Simulation summary

| Compound | Space group | Method | Mean atomic volume [Å^3/atom] |
|---|---|---|---|
| YMn2Si2 | I4/mmm | PBEsol | 15.1 |